{"compound": "MgLaAuZn", "space_group": "Imm2, no. 44", "method": "GGA-PBEsol", "average DOS within approximately ±0.4 eV of the Fermi level [states/eV per atom]": 0.532, "highest Γ-point phonon frequency of the simulation cell [cm-1]": 193.1}